Computed values

HSE predicts that MgCd3S2Se2 (space group R3m) (+3% biaxial strain in the (0001) plane) has an average volume per atom of 21.7 Å³/atom.

r2SCAN+rVV10 gives PtSCl2 (space group P-1) an average volume per atom of 22.7 Å³/atom.

r²SCAN gives ordered Mg0.5Zn0.5Te (space group Pmn2_1) (+2% uniaxial strain along [100]) an average volume per atom of 31.3 Å³/atom.

r²SCAN gives Ag2Pd2SbAs (space group P4mm) an average volume per atom of 18.1 Å³/atom.

MACE-MPA-0 (machine-learned potential) predicts that Ga2PdPt3Y2 (space group P3m1) has an average volume per atom of 19.2 Å³/atom.

PET-MAD-S 1.6 (machine-learned potential) predicts that AlZn2AgSc4 (space group C2) has an average volume per atom of 19.2 Å³/atom.

r2SCAN+SOC predicts that Y2IrPd3 (space group R-3m) (at 4 GPa) has an average volume per atom of 17.9 Å³/atom.

SevenNet-l3i5 (machine-learned potential) predicts that Sn3PdBa (space group I4mm) has an average volume per atom of 28.1 Å³/atom.